DFT results

1. Rb₂ZnTiO₄ in P2₁: at 1064 nm, r²SCAN carried to HSE06's gap by Miller's rule largest second-harmonic d coefficient for all-parallel polarisations at a fundamental wavelength of 1064 nm 4.23 pm/V, powder SHG coefficient at 1064 nm 3.09 pm/V, nonlinear optical figure of merit d²/n³ for phase matching at 1064 nm 0.00 pm²/V², maximum phase-matched d_eff at 1064 nm 0.00 pm/V